DFT results

crystal & space group & method & result \\
\hline
YZr₂Te₃ & C2/m & r²SCAN+rVV10 & mass density 7.03 g/cc; energy above the convex hull of competing phases 126 meV per atom; cohesive energy per atom 5.11 eV/atom; density of states at the Fermi energy 0.65 per eV per atom \\
Mn₄N₃ & C2/c & r²SCAN & maximum local magnetic moment 3.25 Bohr magnetons; magnetization 0.00 T; magnitude of the spin polarisation P at the Fermi energy 0.00 %; energy of the lowest non-ferromagnetic order relative to the ferromagnetic state -221 meV per magnetic atom \\